- Mg2NaAlTe4 (I-42m), on the lattice of Mg2AgAlTe4: HSE06 theoretical bandgap energy 3.40 eV